| compound | symmetry | method | result |
|---|---|---|---|
| monoclinic RbNaTeBr4Cl2 | C2 | HSE06 | density 3.039 g/cm³; mean distance to the nearest neighbour 2.737 Å; lattice constant a 7.243 Å; lattice constant b 12.79 Å; lattice constant c 7.400 Å; β of the conventional cell 92.00 ° |
| tetragonal MgNiPdAl | I4/mmm | TM | density of states within about 0.4 eV of the Fermi level 0.440 states/eV per atom; energy of mixing from MgNi2Al and MgPd2Al in the P4/mmm structure 25.99 meV/atom |